crystal	system	method	remark	energy of dissociation at 0 K [eV]
gas-phase dissociation IrCp(C2Me2)(CO)⁻ (rearranged) → Ir(C2Me2)(CO)⁻ + Cp	C2Me2: 2-butyne	ωB97M-V//ωB97X-D3(BJ)	not checked against measurements	2.37
the gas-phase dissociation FeOBr2⁺ (rearranged) → FeBr2 + O⁺	-	ωB97M-V//ωB97X-D3(BJ)	not checked against measurements; unsure, as CCSD(T) disagrees; the double hybrid and the other functionals disagree	6.28
gas-phase dissociation toluene⁺ → Ph + CH3⁺	-	ωB97M-V//ωB97X-D3(BJ)	not checked against measurements	5.53
the gas-phase dissociation Si(OMe)⁻ → Si⁻ + OCH3	-	ωB97M-V//ωB97X-D3(BJ)	not checked against measurements	3.62
gas-phase dissociation Ta(NEt)F3⁻ → Ta(NEt)F2 + F⁻	-	ωB97M-V//ωB97X-D3(BJ)	not checked against measurements	3.78
gas-phase dissociation MoO2Cl(OtBu)⁺ → MoO2(OtBu) + Cl⁺	-	ωB97M-V//ωB97X-D3(BJ)	not checked against measurements	7.18
gas-phase dissociation ZnHPh⁻ → ZnH + Ph⁻	-	ωB97M-V//ωB97X-D3(BJ)	not checked against measurements; the ion is at best metastable	2.19
the gas-phase dissociation Ni(CO)3(NCMe)⁻ (in loosely held pieces) → Ni(CO)2(NCMe)⁻ + CO	NCMe: acetonitrile	ωB97M-V//ωB97X-D3(BJ)	not checked against measurements; the double hybrid and the other functionals disagree	1.63
the gas-phase dissociation CoF2(NH2)⁺ → CoF(NH2)⁺ + F	-	ωB97M-V//ωB97X-D3(BJ)	not checked against measurements; a ground state's spin is unsure	2.48
Cl⁻ + MoCl2Br2 dissociation channel of isolated MoCl3Br2⁻	-	ωB97M-V//ωB97X-D3(BJ)	not checked against measurements	2.56
reaction SiCl2I2⁺(g) → SiClI2(g) + Cl⁺(g)	-	ωB97M-V//ωB97X-D3(BJ)	not checked against measurements	8.01
gas-phase fragmentation [Li(OH)]⁺ → Li⁺ + OH	-	ωB97M-V//ωB97X-D3(BJ)	not checked against measurements	0.99